the reaction Ni(tmeda)Cl2(g) + 6 SiH3Cl(g) → NiSi2(s) + tmeda(g) + 4 SiH2Cl2(g) + 5 H2(g) (tmeda: tetramethylethylenediamine) was studied in optB88-vdW//rev-vdW-DF2 (remark: this method missed its lab check, putting depositions too far uphill), where its electronic reaction energy equals -2.14 eV, its reaction free energy with each gas at 1 bar (200 °C) equals -3.99 eV, its reaction free energy with each gas at 1 bar (300 °C) equals -4.33 eV and its reaction free energy with each gas at 1 bar (400 °C) equals -4.67 eV. the reaction Mo(C6H6)2(g) + 4 SiH3Cl(g) → MoSi2(s) + C6H6(g) + 2 SiCl2(g) + 3 C2H2(g) + 6 H2(g) was studied in RPBE//rev-vdW-DF2 (remark: this method missed its lab check, putting depositions too far uphill), where its electronic reaction energy equals 5.95 eV, its reaction free energy with each gas at 1 bar (200 °C) equals 0.77 eV, its reaction free energy with each gas at 1 bar (300 °C) equals -0.20 eV and its reaction free energy with each gas at 1 bar (400 °C) equals -1.17 eV. Within optB88-vdW//rev-vdW-DF2, the reaction Rh(hfac)(CO)2(g) + 9/2 H2(g) + 3/2 O2(g) → Rh(s) + CF3CHO(g) + CO2(g) + 3 CO(g) + CH4(g) + H2O(g) + 3 HF(g) (hfac: hexafluoroacetylacetonate) (remark: this method missed its lab check, putting depositions too far uphill) is found to have an electronic reaction energy of -6.29 eV, a reaction free energy with each gas at 1 bar (200 °C) of -8.55 eV, a reaction free energy with each gas at 1 bar (300 °C) of -9.12 eV and a reaction free energy with each gas at 1 bar (400 °C) of -9.66 eV. Within r2SCAN+rVV10//rev-vdW-DF2, WOCl4(g) + 2 H2(g) -> W(s) + 1/2 O2(g) + 4 HCl(g) (remark: this method missed its lab check, putting depositions too far uphill) is found to have an electronic reaction energy of 3.69 eV, a reaction free energy with each gas at 1 bar (200 °C) of 2.61 eV, a reaction free energy with each gas at 1 bar (300 °C) of 2.39 eV and a reaction free energy with each gas at 1 bar (400 °C) of 2.17 eV. Within r2SCAN+rVV10//rev-vdW-DF2, the reaction 1/2 [Cu(Me-amd)]2(g) → Cu(s) + CH3NCCH2(g) + HCN(g) + 3/2 H2(g) (Me-amd: N,N'-dimethylacetamidinate) (remark: this method missed its lab check, putting depositions too far uphill) is found to have an electronic reaction energy of 3.26 eV, a reaction free energy with each gas at 1 bar (200 °C) of 0.59 eV, a reaction free energy with each gas at 1 bar (300 °C) of 0.14 eV and a reaction free energy with each gas at 1 bar (400 °C) of -0.32 eV.